compound; symmetry; functional; V/N [Å³/atom]
MoTi₄N₄; I4/m; DFT (r2SCAN); 10.4